First-principles data

compound  space group  method  electron effective mass for density of states calculations [m_e]  hole DOS mass [m_e]  minimum energy separation to the next conduction band for states near the CBM [eV]  electron effective mass in the lightest direction [m_e]  electron effective mass in the heaviest direction [m_e]  energy separation between the CBM and the opposite-spin conduction band edge [eV]
β-LuBO<sub>3</sub>  -  DFT (r2SCAN)  0.48  3.50  1.18  0.46  0.50  0.00
Ca5(PO4)3F  P63/m  DFT (r2SCAN)  0.54  11.93  0.54  0.54  0.56  0.00